- orthorhombic Cs2Ag2TiTe4 (C222, no. 21): hybrid DFT (HSE06) computed smallest direct gap 2.019 eV
- tetragonal Mg5SeTe4 (I-4m2, no. 119), -1% (001) biaxial strain: DFT (r2SCAN) static dielectric constant 7.2
- BaNi2P2 (I4/mmm), at 4.5 GPa: DFT (r2SCAN) lowest optical phonon at the zone centre (negative if imaginary) 109.7 cm⁻¹
- monoclinic Al5N2PAs2 (Cm, no. 8): DFT (PBEsol) lowest optical phonon at the zone centre (negative if imaginary) 77.23 cm⁻¹